Computed values

Q: What does r2SCAN give for cubic OsPbO₃ in Fd3̄m?
A: The volume is 13.8 A^3/atom.

Q: What does r2SCAN give for Sr2GdRuO6 in I4/m?
A: The volume is 13.9 A^3/atom.

Q: What does r2SCAN give for monoclinic In₆AgSr₂ in C2/m?
A: The volume is 27.5 A^3/atom.

Task: estimate the r2SCAN+rVV10 result for RbRuS2 in C2/c.
Answer: volume 25.6 A^3/atom